Simulation summary

transition state of the gas-phase protolysis Ir(acac)3 + HCl → Ir(acac)2Cl + Hacac, singlet path; Hacac: acetylacetone (enol), acac: acetylacetonate; ωB97X-D3(BJ); magnitude of the imaginary frequency: 174 cm-1; total Hirshfeld charge on the first reactant's atoms: 0.32 e
4H-SiC, F_{C} defect, hexagonal C site, spin moment 1 μB in charge state 0 and 0 μB in charge state -1, metastable in charge state 0; DD-r2SCAN (remark: such values missed their lab check); emission width at 0 K (hole capture at charge -1): 0.49 eV
single Au adatom on bare Ti-terminated TiN(111); transition-state theory on r2SCAN+rVV10 with rev-vdW-DF2's prefactor (remark: this method missed its lab check on barriers; the program warned about an electronic state; the slab's magnetism may be an artefact; only a scale, as the barrier is under 3 kT); rate per path of hopping in the easiest direction (400 °C): 9.6e+10 s⁻¹
the gas-phase dissociative ionization e⁻ + ZrCl2(OEt) → ZrCl(OEt)⁺ + Cl + 2 e⁻; PBE0-D3(BJ)//ωB97X-D3(BJ) (remark: not checked against measurements); thermochemical threshold energy at 0 K: 11.68 eV
initially bare Si(100), with buckled dimers (p(2×2)), after adsorbing 10.2 Br per nm², reaction Br(g) → Br(surface), 1.18 nm² cell; HSE06//r2SCAN+rVV10 (remark: r2SCAN+rVV10 missed its lab check on metals; a rebuilt layer, which a real surface needn't reach); mean reaction energy (from zero up to this coverage): -2.82 eV
fluorine substituting for oxygen in amorphous indium gallium zinc oxide (In:Ga:Zn = 5:1:6), O site, original bond lengths 1.87 Å (Ga) and 2.02, 2.10, 2.14 Å (Zn), Fermi energy at the CBM, relative to ½F2 and ½O2; HISS (remark: a learned potential made the glass; not checked against measurements; one site in one model; may include the glass's own relaxation); formation energy (charge +1): -1.13 eV; formation energy (charge -1): 0.01 eV
gaseous Ir(EtCp)(cod), name: (1,5-cyclooctadiene)(ethylcyclopentadienyl)iridium; PBE0-D3(BJ)//ωB97X-D3(BJ) (remark: not checked against measurements; the ion is at best metastable); adiabatic electron affinity: -0.73 eV; anion vertical detachment energy: 0.34 eV
wurtzite Al0.75Sc0.25N alloyed with Ga at 16.7% of the cation sites, (0001) film, -3% epitaxial strain, one Al28Sc12Ga8N48 SQS supercell, single-domain state; DFT (PBEsol) (remark: the same calculation in r2SCAN+rVV10 missed its lab check); piezoelectric constant d33,f of a clamped film (along its normal): 3.84 pm/V